Simulation summary

HSE06 on r²SCAN geometries run on amorphous InGaZnO4 of low density (4.75 g/cm³), O atom (bonded to 2 Ga and 2 Zn; to 2 Ga and 1 Zn without the defect; 2.53 Å from the defect) at interstitial H (charge -1; as H on metal; nearest metals Ga at 1.7 Å, In at 2.0 Å, In at 2.4 Å, In at 3.2 Å and Ga at 3.4 Å) (remark: such values missed their lab check; a learned potential made the glass; usually not the lowest form at this charge) finished: quadrupole coupling C_Q of ¹⁷O = 3.38 MHz